| crystal | space group | system | functional | remark | maximum zone-center phonon frequency (no LO-TO splitting) [cm-1] |
|---|---|---|---|---|---|
| CdHg₅Te₆ | P3m1, no. 156 | uniaxial strain ε = -1.6% along [0001] | CHGNet 0.3.0 (machine-learned potential) | without LO-TO splitting | 115 |
| Hg₃ZnSe₂Te₂ | Pmm2, no. 25 | - | PET-OMat-S (machine-learned potential) | without LO-TO splitting | 169 |
| MgBeSn2P2As2 | P1 | +1% biaxial strain in the (001) plane | PBEsol | without LO-TO splitting | 531 |
| Al₇P₂As₃Bi₂ | R3m, no. 160 | - | r2SCAN | without LO-TO splitting | 439 |
| MgZr₃N | Pmmm, no. 47 | - | PBEsol | without LO-TO splitting | 584 |
| Al₄PAs₃ | Pmm2, no. 25 | uniaxial strain ε = -1.5% along [001] | PBEsol | without LO-TO splitting | 416 |
| hcp Ag | P63/mmc | +2.25% shear strain between [11-20] and [0001] | r2SCAN | without LO-TO splitting | 161 |
| Pb₇CdTe₈ | Pmmm, no. 47 | - | PBEsol | without LO-TO splitting | 122 |